Calculated properties

## interface of Ba₀.₅Ca₀.₅TiO₃ with potassium tantalate (substrate: SrTiO₃(001))
a dielectric-dependent hybrid + spin-orbit coupling results
hole barrier from the first layer into the second: 0.436 eV
theoretical first layer's gap: 3.390 eV
theoretical second layer's gap: 3.854 eV

## interface of LaAl₀.₇₅Sc₀.₂₅O₃ with PbZr₀.₂₅Ge₀.₇₅O₃ (substrate: LaAl₀.₇₅Sc₀.₂₅O₃(001))
a dielectric-dependent hybrid + spin-orbit coupling results
hole barrier from the first layer into the second: -0.973 eV
theoretical first layer's gap: 5.934 eV
theoretical second layer's gap: 3.278 eV

## interface of β-Ga₂O₃ with β-(Al₀.₁₂₅Ga₀.₈₇₅)₂O₃ (substrate: β-Al₀.₇₅Ga₁.₂₅O₃(−201))
a dielectric-dependent hybrid + spin-orbit coupling results
remark: this method failed a lab check: barrier for holes
hole barrier from the first layer into the second: 0.034 eV

## interface of potassium tantalate with K₀.₅Ag₀.₅TaO₃ (substrate: SrTiO₃(001))
a dielectric-dependent hybrid + spin-orbit coupling results
hole barrier from the first layer into the second: -0.465 eV
theoretical first layer's gap: 3.854 eV
theoretical second layer's gap: 3.496 eV

## interface of AgTa₀.₅Nb₀.₅O₃ with LaAl₀.₇₅Sc₀.₂₅O₃ (substrate: LaGaO₃(001))
a dielectric-dependent hybrid + spin-orbit coupling results
hole barrier from the first layer into the second: 0.771 eV
theoretical first layer's gap: 2.602 eV
theoretical second layer's gap: 6.087 eV

## interface of strontium stannate with potassium niobate (substrate: BaTiO₃(001))
a dielectric-dependent hybrid + spin-orbit coupling results
hole barrier from the first layer into the second: -0.644 eV
theoretical first layer's gap: 4.503 eV
theoretical second layer's gap: 2.891 eV

## Na0.5Ag0.5SbO3/LaGaO3 on Na0.5Ag0.5SbO3(001)
a dielectric-dependent hybrid + spin-orbit coupling results
hole barrier from the first layer into the second: 0.709 eV
theoretical first layer's gap: 1.638 eV
theoretical second layer's gap: 5.933 eV

## PbZrO3/LaScO3 on PbZrO3(001)
a dielectric-dependent hybrid + spin-orbit coupling results
hole barrier from the first layer into the second: 0.754 eV
theoretical first layer's gap: 3.495 eV
theoretical second layer's gap: 6.038 eV